Computed values

We ran r²SCAN+rVV10 on C7H6BrN3O [P-1] and found that its 24 component of the elastic stiffness tensor in Voigt notation is 3.5 GPa, its 25 component of the elastic stiffness tensor in Voigt notation is -1.7 GPa, its 26 component of the elastic stiffness tensor in Voigt notation is 12.7 GPa, its 34 component of the elastic stiffness tensor in Voigt notation is 1.0 GPa, its 35 component of the elastic stiffness tensor in Voigt notation is -7.2 GPa and its 36 component of the elastic stiffness tensor in Voigt notation is 0.4 GPa.